[r2SCAN+rVV10] SnGe3S2Se2 in Pm, neutral Sn-on-Ge antisite (site 4 of 4), 32-atom cell, from the pure elements: defect formation energy = -0.44 eV